Crystal & System & Functional & Remark & Segregation energy relative to the most stable site in bulk Cu (negative = favourable) [eV] \\
\hline
cobalt diffusion along the CSL heterointerface of Cu(111) and O-terminated low-quartz SiO$_2$(0001) & lattices matched 4:1 by surface cells, in-plane rotation 0°, SiO$_2$ lattice strained to fit by 2.8% and 2.8% & GGA-PBEsol & the same calculation in r2SCAN missed its lab check; an idealized interface & -0.03 \\
Co diffusion along the coincidence interface of Cu(111) with two sheets of graphene & lattice-matched at 12:13 surface cells with a 16.1° twist, mismatch strain of -1.5% and -1.5% taken up by graphene & r2SCAN+rVV10 & the same calculation in r2SCAN missed its lab check; an idealized interface & 0.01 \\
Mn diffusion along the coincidence interface of Cu(111) with Al-terminated wurtzite AlN(0001) & lattices matched 13:9 by surface cells, in-plane rotation 13.9°, AlN lattice strained to fit by -2.2% and -2.2% & RPBE & the same calculation in r2SCAN missed its lab check; an idealized interface & -0.07 \\
F diffusion along the coincidence interface of Cu(111) with N-terminated WC-type TaN(0001) & matched at 4:3 surface cells, rotated by 30°, TaN strained by -0.6% and -0.6% & r²SCAN & this method missed its lab check; an idealized interface; some host atoms leave their sites in the lowest form & -0.66 \\
palladium grain-boundary diffusion along the CSL Σ5 (210)[001] symmetric tilt boundary in face-centred cubic copper & - & RPBE & the same calculation in r2SCAN missed its lab check & -0.25 \\
S migration along the coincidence-lattice interface of Cu(111) with Si-terminated 3C-SiC(111) & lattices matched 13:9 by surface cells, in-plane rotation 13.9°, SiC lattice strained to fit by -1.4% and -1.4% & r²SCAN & this method missed its lab check; an idealized interface & -1.38 \\